Calculated properties

PBEsol gives wurtzite AlN with Zn on 8.33% of the cation sites and Hf on 8.33% of the cation sites (stress-free, one quasi-random Al40Zn4Hf4N48 cell, single domain) (remark: not checked against measurements) a piezoelectric constant e33 of 1.85 C/m², a piezoelectric constant e31 of -0.70 C/m², a piezoelectric constant e15 of -0.33 C/m² and a piezoelectric constant e31,f of a clamped film of -1.42 C/m².